Simulation summary

CaSn2S3 (I4/mmm, #139) by r2SCAN meta-GGA => hole effective mass mh* harmonically averaged over directions 0.087 m_0
Fr2CsK3Br6 (C2/m, #12) by r2SCAN+rVV10 => hole effective mass mh* harmonically averaged over directions 1.389 m_0, mixing energy relative to FrKBr2 and CsKBr2 in the R-3m structure 0.519 meV/atom
GaAlSe2 (Pnma, #62) by DFT-LDA (remark: doubtful) => hole effective mass mh* harmonically averaged over directions 0.800 m_0
Na2MoOBr5 (I4mm) by r2SCAN meta-GGA (remark: not the ground state; doubtful: it relaxed to a cell whose proportions differ from the given one's by over 8%) => hole effective mass mh* harmonically averaged over directions 1.973 m_0, highest spin magnetic moment among all atomic sites 0.486 μB
LiNbTeO6 (R3, #146) by DFT (PBEsol) => hole effective mass mh* harmonically averaged over directions 2.812 m_0, shear modulus (VRH average) 95.33 GPa, polycrystalline Young's modulus (Hill) 222.5 GPa, stiffness matrix element C11 216.2 GPa, stiffness matrix element C12 12.44 GPa
Al2AsSb (Pmm2, #25) by LAK => hole effective mass mh* harmonically averaged over directions 0.296 m_0
Zn2SnSe4 (I-42m, #121) by DFT (PBEsol) => hole effective mass mh* harmonically averaged over directions 0.241 m_0, shear modulus (VRH average) 21.25 GPa, polycrystalline Young's modulus (Hill) 53.19 GPa, stiffness matrix element C11 50.68 GPa, stiffness matrix element C12 24.35 GPa, stiffness matrix element C13 28.65 GPa
Rb2Na2SeTe (P4mm, #99) by DFT (PBEsol) (remark: doubtful) => hole effective mass mh* harmonically averaged over directions 1.024 m_0
lithium aluminum iodide (LiAlI4) (I-4, #82) by vdW-DF-cx (remark: doubtful) => hole effective mass mh* harmonically averaged over directions 1.323 m_0
Mg5ZnS2Se2Te2 (P1, #1) by DFT-LDA => hole effective mass mh* harmonically averaged over directions 0.668 m_0
MgHgS2 (R3m, #160) by GLLB-SC => hole effective mass mh* harmonically averaged over directions 0.409 m_0
Ba3NF3 (P2_1/m, #11) by DFT (PBEsol) => hole effective mass mh* harmonically averaged over directions 2.725 m_0, shear modulus (VRH average) 20.73 GPa, polycrystalline Young's modulus (Hill) 54.18 GPa, νH 0.306, longitudinal sound velocity vl (polycrystalline) 3.792 km s⁻¹
Al2PBi (I-42d, #122) by DFT (PBEsol) => hole effective mass mh* harmonically averaged over directions 0.203 m_0, shear modulus (VRH average) 32.62 GPa, polycrystalline Young's modulus (Hill) 83.30 GPa, stiffness matrix element C11 92.23 GPa, stiffness matrix element C12 45.87 GPa, stiffness matrix element C13 48.48 GPa
cubic perovskite CsHgF3 (Pm-3m), -2.4% biaxial strain in the (111) plane by r2SCAN meta-GGA (remark: doubtful) => hole effective mass mh* harmonically averaged over directions 0.861 m_0
Mg3ZnSe2Te2 (Amm2, #38) by DFT-LDA (remark: doubtful) => hole effective mass mh* harmonically averaged over directions 0.340 m_0
Ge2PN3 (P2_1, #4) by DFT (PBEsol) => hole effective mass mh* harmonically averaged over directions 0.568 m_0
AlB2N2P (I-4m2, #119) by MS2 => hole effective mass mh* harmonically averaged over directions 0.438 m_0
Li2AlIrO4 (P2/m, #10) by r2SCAN meta-GGA (remark: doubtful) => hole effective mass mh* harmonically averaged over directions 2.315 m_0
K3La3S3TeSe2 (Cm) by r2SCAN meta-GGA => hole effective mass mh* harmonically averaged over directions 0.831 m_0, highest Γ-point phonon frequency of the simulation cell 222.4 cm⁻¹, mixing energy relative to KLaSSe and KLaSTe in the R3m structure 4.202 meV/atom
RbRhSe2 (R3m, #160) by r2SCAN meta-GGA => hole effective mass mh* harmonically averaged over directions 1.324 m_0
Fr2GeCl4 (I4/mmm) by DFT (PBEsol) => hole effective mass mh* harmonically averaged over directions 0.210 m_0, shear modulus (VRH average) 8.53 GPa, polycrystalline Young's modulus (Hill) 22.47 GPa, stiffness matrix element C11 44.91 GPa, stiffness matrix element C12 8.84 GPa
calcium thioaluminate (CaAl2S4) (Cccm, #66) by MN15-L (remark: doubtful) => hole effective mass mh* harmonically averaged over directions 0.837 m_0
SrScS2Cl (C2/m) by r2SCAN meta-GGA => hole effective mass mh* harmonically averaged over directions 0.791 m_0
RbAuF6 (R-3, #148) by r2SCAN+D3(BJ)-ATM => hole effective mass mh* harmonically averaged over directions 4.525 m_0